Sc2S3 (Fddd), Sb substituting for Sc (site 1 of 2), 1 in 16 by hybrid DFT (HSE06) → lattice constant a 7.425 Å, b-axis length 10.48 Å, unit-cell parameter c 22.28 Å, doped-site bond distance d_avg, averaged over the 6 nearest neighbours 2.689 Å, ΔV/V (per-atom volumes) 1.572 %
Sc4B7C (Cmmm), close pair by PET-MAD-S 1.6 (machine-learned potential) → E_int of the pair (< 0 for attraction) 0.649 eV
BiLaO₄ (P2₁/c, no. 14), Hf_{Bi}, 1 in 4 by r2SCANh → calculated largest energy gap near the Fermi level 2.017 eV, calculated occupied-unoccupied gap 1.407 eV, net spin magnetization integrated over the cell 1 μ_B, largest atomic spin magnetic moment 0.742 μ_B
Mg5Zn (P4/mmm), neutral Mg vacancy (site 2 of 3), 54-atom cell by HSE12s → density of electronic states g(E) within roughly 0.4 eV on either side of the Fermi level 0.372 states/eV per atom
VTi₂WC₄, (112̄0)-cut slab, about 8 Å thick, with Ta for the outermost Ti by DFT-PBEsol → density of electronic states g(E) within roughly 0.2 eV on either side of the Fermi level 0.498 states/eV per atom
Zn₄Pd₅Ta (P4/mmm, no. 123), neutral V_{Ta}, 40-atom cell by DFT-PBEsol → density of electronic states g(E) within roughly 0.4 eV on either side of the Fermi level 0.334 states/eV per atom
Ca2Ni12P7 (P-6), Te substituting for P (9-fold site), 1 in 14 by DFT (r2SCAN) → substitution energy 1.83 eV
InAuSc (P6̄2m, no. 189), (101̄0) face, 11.0 Å film by DFT-PBEsol → WF 4.51 eV
Mo₂Nb₂CN₃ (P3m1, no. 156) by optB88-vdW → density of electronic states g(E) within roughly 0.4 eV on either side of the Fermi level 0.426 states/eV per atom
Pd5Ni (R32), (10-10) surface, 8.1 Å film by MEAM (force field) → surface energy 1.66 J m-2
Zr₃Hf₂C₅ (C2/m, no. 12), (100) face, 4.7 Å film by DFT-PBEsol → density of electronic states g(E) within roughly 0.2 eV on either side of the Fermi level 0.796 states/eV per atom
Pd₅PtLa₈ (I4̄, no. 82), Li_{Pd} (site 1 of 2), 1 in 10 by DFT (r2SCAN) → substitution energy 2.28 eV
HfW2O8 (P-3m1), sheet, 3 layers by HISS → calculated min. direct gap 6.162 eV
MgLiCl₂Br (P2₁/m, no. 11), (010) face, 7.5 Å film by hybrid DFT (HSE06) → ionization potential (IP) 8.46 eV
Ga₃Fe₃Mn₂ (Pmmm, no. 47), neutral Cᵢ, 32-atom cell by DFT (LDA) → density of electronic states g(E) within roughly 0.4 eV on either side of the Fermi level 0.804 states/eV per atom, spin polarization around the Fermi energy -41.27 %, largest atomic spin magnetic moment 2.549 μ_B
IrV₅ (Cmmm, no. 65), (100) face, 8.5 Å film by DFT (LDA) → density of electronic states g(E) within roughly 0.2 eV on either side of the Fermi level 0.992 states/eV per atom